Q: What does HSE06 on r2SCAN geometries give for an In atom (neighbours O at 2.19, 2.20, 2.22, 2.24 and 2.32 Å; nearest metal Zn at 3.05 Å; 1.97 Å from the defect) with the most spin in its sphere at an O vacancy (charge +1; the missing O was bonded to 2 In and 1 Ga; nearest metals In at 2.0 Å, Ga at 2.0 Å, In at 2.1 Å, Ga at 3.3 Å and Zn at 3.5 Å) in a-InGaZnO4 obtained at a quenching rate of 3 K ps⁻¹ (remark: a learned potential made the glass; it may ionize in a larger cell; this form is never the stable one in HSE06)?
A: The s-like net spin within the atom's PAW radius is 0.129 electrons, the on-site p spin magnetisation within the PAW radius is 0.059 electrons and the l = 2 spin population in the atom's PAW augmentation sphere is 0.006 electrons.